{"formula": "aqueous [Cd(C6H6O7)(H2O)3]", "case": "distorted octahedral, singlet, ligand bound by 1 alcohol OH and 2 carboxyl O, protonated at carboxyl O and coordinated alcohol O; ligand, in any protonation state: citrate", "xc": "B3LYP-D4/C-PCM with no outer waters", "min. Cd–O bond length (ligand carboxyl O) [Å]": 2.254, "longest Cd–O(carboxyl) bond length [Å]": 2.301, "r(Cd–OH), ligand alcohol [Å]": 2.372, "d_min(Cd–OH2) [Å]": 2.323, "longest Cd–water bond distance [Å]": 2.337}